First-principles data

DFT-r2SCAN predicts that Pd at the Σ13 symmetric tilt grain boundary of fcc Cu with boundary plane (431) and tilt axis [1̄11] (segregation site: most compressed Cu, boundary area per solute atom = 0.98 nm²) (remark: this method missed its lab check) has a segregation energy ΔE_seg from a bulk Cu substitutional site (negative if bound) of 0.06 eV.